DFT results

Ag2Bi2O4Se2Zr [I4/mmm] by DFT-PBEsol => calculated band gap 0.55 eV
ZrAl3-type Pd3In [I4/mmm], -1% biaxial strain in the (001) plane by DFT-PBEsol => calculated band gap 0.00 eV
Ni-Pt-Al compound NiPtAl2 [P4/mmm], lattice parameters set to RhPtAl2 values by DFT (r2SCAN) => calculated band gap 0.00 eV
Ta-Ir-Al compound Ta2IrAl3 [P63/mmc], 16 GPa by hybrid DFT (HSE06) => calculated band gap 0.00 eV
BaK2Se4Si [I-42m] by HSEsol => calculated band gap 3.04 eV
Al5As2N2P [R3m], R3m-type order, 30% pairs of dissimilar atoms by DFT (r2SCAN) => calculated band gap 0.00 eV
CsCuF6 (cesium copper fluoride) [R-3], (10-10) in-plane biaxial strain of +1.5%, no out-of-plane cell relaxation by hybrid DFT (HSE06) => calculated band gap 2.88 eV
BaBiCuSe3 (barium bismuth copper selenide) [Cmcm], lattice parameters set to BaBiCuTe3 values by hybrid DFT (HSE06) => calculated band gap 1.42 eV
W-Mo compound W3Mo4 [Fmm2], 6 GPa by MS-B86bl => calculated band gap 0.00 eV
Hf4ZrTi3O4 [Cm], -1.6% biaxial strain in the (010) plane by TM => calculated band gap 0.00 eV
GeN4Y2Zn [I-42m] by DFT-PBEsol => calculated band gap 0.63 eV
In3ScO6 (indium scandium oxide) [R-3], +3.6% shear deformation between [11-20] and [0001] by hybrid DFT (HSE06) => calculated band gap 3.36 eV